Computed values

[mBJ] InI (Cmcm): calculated mBJ band gap indirectness (E_dir − Eg) = 0.22 eV
[mBJ] InSnTeI (Pmn21, no. 31): calculated mBJ band gap indirectness (E_dir − Eg) = 0.17 eV
[mBJ] HgMoO4 (I41/a): calculated mBJ band gap indirectness (E_dir − Eg) = 0.12 eV
[mBJ] Cs6Tl4Ca5Cl20 (Imm2, no. 44): calculated mBJ band gap indirectness (E_dir − Eg) = 0.04 eV